First-principles data

LaPrH2Cl4 (space group P-6m2) was studied in r²SCAN+rVV10, where its energy separation ΔE to the next valence band equals 0.18 eV.